{"compound": "Pca2_1 HfO₂ (001) slab in vacuum (6 cation layers)", "system": "polarization along the c axis, 1×2 cell, 2 added OH⁻ ions on the positive face and 2 added H⁺ ions on the negative face, 1 Al_Hf with 1 F_O in the 52 Å² cell, dopants in the outer cation layer of the positive polar surface", "method": "one-shot HSE06 on r²SCAN+rVV10 orbitals and geometries", "remark": "the same calculation in r2SCAN+rVV10 missed its lab check; includes a rearrangement of a face with the dopants in the middle", "Al segregation energy with respect to the middle of the slab (negative values favor segregation) [eV per Al]": -0.803}